First-principles data

Compound & Space group & System & Theory & Remark & Result & measured \\
\hline
CaY2CF4 & R3m & - & DFT (r2SCAN) & - & volume 16 Å³/atom & - \\
cubic Sc2O3 & Ia-3 & - & hybrid DFT (HSE06) & - & calculated least direct gap 5.69 eV & band gap = 6.0 eV (approximate) \\
AlB2-type ScB2 & P6/mmm & - & DFT (PBE) & - & magnetic moment 0.0 μB/atom & - \\
copper scandium selenide (CuScSe2) & P3m1, No. 156 & - & DFT (r2SCAN) & - & calculated band gap 0.9 eV & - \\
Zr-Hg compound ZrHg3 & Pm-3m, No. 221 & - & two-component LDA & - & positron lifetime in the perfect crystal 148 ps & - \\
silver indium aluminum telluride (Ag2InAlTe4) & I-4, No. 82 & - & DFT (r2SCAN) & - & volume 32 Å³/atom & - \\
beryllium-doped GaAs containing 20 mol% InAs, with a dopant concentration of 10^19.6 cm⁻³, after growth in 10^−1 bar of hydrogen at 900 °C and anion share 0.62 followed by annealing at 725 °C & - & - & VASP (PBEsol) & - & log10 of the holes per cm³ 19.60; log10 of the solubility per cm³ 20.76; supersaturation -0.652 eV & - \\
SrRh2Ge2 & I4/mmm & (001) surface & DFT (PBE) & - & work function 1.8 eV & - \\
Ca-Pd-Al compound CaPdAl2 & Cmcm, No. 63 & - & DFT (r2SCAN) & - & formation energy -0.7 eV/atom & - \\
SrSm2Al2O7 & I4/mmm & - & hybrid DFT (HSE06) & 4f levels left out & calculated least direct gap 5.42 eV & - \\
CsBePO4 (cesium beryllium phosphate) & P6_3mc, No. 186 & - & DFT (r2SCAN) & - & density 4.03 g/cm³; energy above competing phases 49 meV/atom; cohesive energy 5.38 eV/atom & - \\
lutetium mercury sulfide (Lu2HgS4) & Pnma, No. 62 & (111)-oriented surface & r²SCAN+rVV10 & perhaps lowered by a distortion & surface energy 0.9 J/m2 & - \\
lithium niobium oxide (LiNb2O4) & P-3m1, No. 164 & (0001)-oriented surface & DFT (r2SCAN) & - & work function 7.0 eV & - \\
three-coordinated O vacancy next to the Mg dopant in HfO2 (Δμ(O) = −3 eV) & - & - & VASP (PBEsol, Makov-Payne) & - & depth of the first electron 0.669 eV; optical depth of the first electron 1.70 eV; binding energy 1.79 eV & - \\
SiO2: α-quartz with 1 Al, 1 N and 1 H added, and 2 O and 1 Si removed, in charge state +2, structure d4346d & - & - & DFT (r2SCAN) & - & energy from the start -0.67 eV & - \\
rubidium indium bromide (RbIn3Br4) & P-1, No. 2 & - & r²SCAN+rVV10 & - & density 4.67 g/cm³; energy above competing phases 28 meV/atom; cohesive energy 2.87 eV/atom & - \\
HO–Si–CH2–Si–NH2 surface dimer & - & - & Quantum ESPRESSO (PBE, equivalent core) & - & N 1s shift 0.48 eV; Si 2p shift of the right atom 1.06 eV & - \\
Ge2TeS3(11-1) surface & C2, No. 5 & - & r²SCAN+rVV10 & - & surface energy 0.5 J/m2 & - \\
Li2O & Fm-3m & - & DFT (r2SCAN) & - & density 2.08 g/cm³; cohesive energy 3.98 eV/atom & density = 2010 kg/m³ (298 K, theoretical density), cohesive energy = 4.04 eV per atom (cubic, atomization enthalpy at 298 K, thermochemical cycle) \\
Sc4C2PI & R-3m, No. 166 & - & r²SCAN+rVV10 & - & formation energy -1.1 eV/atom & - \\
Pt2In2Pb & P63/mmc & - & DFT (r2SCAN) & - & density 12.40 g/cm³; energy above competing phases 33 meV/atom; cohesive energy 4.27 eV/atom; states at Fermi level 0.35 per eV per atom & - \\
Mo3Si6H & C2, No. 5 & non-spin-polarized & DFT (r2SCAN) & - & density 6.14 g/cm³; cohesive energy 4.99 eV/atom; states at Fermi level 0.204 per eV per atom & - \\
LaAu3O6 & R-3m & - & r²SCAN+rVV10 & - & volume 16 Å³/atom & - \\
4H-SiC, doped with 10^20.15 cm⁻³ Al, grown at 2200 °C with anion share 1 & - & - & HSE06 defect energies in mass action & - & log10 of the holes per cm³ 19.14; log10 of the compensating charge per cm³ 17.12; supersaturation -0.142 eV & - \\